DFT results

[r2SCAN] β-MoB, (100)-oriented surface, film 9.4 angstroms in thickness: mean nearest-neighbour (NN) spacing = 2.046 Å, distance between the top and bottom atomic planes of the slab = 7.805 Å, shortest interatomic distance = 1.775 Å
[HISS] NaPbIrH6 (sodium lead iridium hydride) (F-43m, cubic), (110)-oriented surface, film 5.2 angstroms in thickness: calculated bandgap energy = 3.2 eV
[r2SCAN+SOC] intermetallic YRh2Sn (I4/mmm, tetragonal), Ga replacing Sn (Ga_Sn), 1/8 substitution: near-Fermi-level density of states (DOS, window half-width ≈ 0.4 eV) = 0.391 states/eV per atom
[SevenNet-0 (machine-learned potential)] Ag2In2GeO6 (C2/m, monoclinic) (remark: without LO-TO splitting): ω_max(Γ) = 564 cm-1
[WC] intermetallic Fe2CoNi3 (Cmmm, orthorhombic), (010)-oriented surface, film 5.2 angstroms in thickness: WF = 4.4 eV
[r2SCAN] delafossite AgInO2, Fe replacing In (Fe_In), 1/7 substitution (remark: doubtful: the run may have ended in a false, metastable or unconverged electronic or spin state): substitution energy = 2.0 eV
[r2SCAN] NbSi4C5 (I-4m2), neutral C vacancy (site 3 of 3), 50-atom cell, from the pure elements: formation enthalpy = 0.4 eV
[PBEsol] intermetallic Nb6FeSn (Pm-3, cubic), Ti replacing Nb (Ti_Nb), 1/24 substitution (remark: doubtful): substitution energy = -0.4 eV
[r2SCAN] intermetallic MgRh2Zn2 (P4/mbm, tetragonal): near-Fermi-level density of states (DOS, window half-width ≈ 0.2 eV) = 0.316 states/eV per atom
[PET-OMat-S (machine-learned potential)] Ba3HfZr2P6 (barium hafnium zirconium phosphide) (C2/m, monoclinic): G_VRH = 43.82 GPa, VRH Young's modulus = 109.4 GPa, maximum phonon frequency at Γ (simulation cell) = 307.5 cm-1, energy of mixing ΔE_mix (reference states: BaZrP2 and BaHfP2, both in space group R-3m) = 0.205 meV per atom, Poisson's ratio (Hill) = 0.249, polycrystalline P-wave velocity = 4.966 km/s
[PBEsol] BaSrMgZnN (Pmmm, orthorhombic): atomic volume = 25 Å³ per atom
[r2SCAN] intermetallic TiIr2In (I4/mmm, tetragonal): lattice parameter along the a axis = 4.196 Å, c = 7.128 Å
[HSE06] Ti3VC2N2 (P4/mmm, tetragonal), W replacing vanadium (W_V), 1/4 substitution: near-Fermi-level density of states (DOS, window half-width ≈ 0.4 eV) = 0.329 states/eV per atom
[PBEsol] La4SnPTe2 (P2/m), neutral P-on-Te antisite (site 2 of 2), 32-atom cell, from the pure elements: formation enthalpy = 0.3 eV
[PBEsol] TaNbC2 (I41/amd), (001) surface, 11.1 Å film: WF = 3.8 eV
[HSE06+D3(BJ)] ZrTe2 (zirconium telluride) (C2/m, monoclinic), Sb replacing Te (Sb_Te), 1/24 substitution: near-Fermi-level density of states (DOS, window half-width ≈ 0.4 eV) = 0.217 states/eV per atom
[r2SCAN] TaW2Mo (Immm), (010) surface, 6.7 Å film: mean nearest-neighbour (NN) spacing = 2.709 Å, distance between the top and bottom atomic planes of the slab = 4.499 Å, shortest interatomic distance = 2.676 Å
[r2SCAN] Zn4AlIn3N4O4 (P1): directional harmonic mean hole mass ⟨1/mh*⟩⁻¹ = 0.506 m_e, median ħω of optical transitions = 6.503 eV, energy of mixing ΔE_mix (reference states: ZnAlNO and ZnInNO, both in space group Pca21) = 14.90 meV per atom
[r2SCAN] intermetallic TaPdZn2 (P4/mmm, tetragonal), neutral Pd vacancy defect (Vac_Pd), periodic cell with 32 atoms: average outward breathing displacement of the defect's nearest neighbours = -0.068 Å, largest host-atom relaxation distance = 0.108 Å
[r2SCAN] pyrite-type PtP2 (Pa-3, cubic), Ni replacing Pt (Ni_Pt), 1/8 substitution: lattice parameter along the a axis = 5.693 Å, average distance from the impurity site to the 6 nearest atoms = 2.324 Å, per-atom volume change ΔV/V0 = -1.533 %
[HSE12] Ti5CuSb3 (P63/mcm): near-Fermi-level density of states (DOS, window half-width ≈ 0.4 eV) = 0.420 states/eV per atom
[r2SCAN] cubic TiS2, Ba replacing Ti (Ba_Ti), 1/16 substitution: average distance from the impurity site to the 6 nearest atoms = 3.033 Å, per-atom volume change ΔV/V0 = 5.794 %
[PET-OMat-S (machine-learned potential)] intermetallic PdNiCu4 (P4/mmm, tetragonal), (101)-oriented surface, film 10.2 angstroms in thickness: surface energy = 1.7 J/m²
[r2SCAN+D3(BJ)-ATM+SOC] Cs5HF4 (I4/m, tetragonal), (110)-oriented surface, film 6.7 angstroms in thickness (remark: doubtful: it includes the strain energy of another functional's geometry): surface energy = 0.3 J/m²